formula  case  method  remark  defect charge state q at the Fermi level of the electrode [e]  ΔN<sub>Bader</sub> of the electrode due to the defect (positive for electrons gained)  closest Hf-Hf approach across the vacancy [angstrom]
O vacancy in TiN(001)/m-HfO<sub>2</sub>(010)/TiN(001)  within the monoclinic HfO<sub>2</sub> layer, d = 9.9 Å from the electrode's outermost plane, interface 1, 3 Hf neighbours, 9.4×10¹³ cm^-2  HSE06 hybrid DFT  one site in one model  0.00  0.00  3.28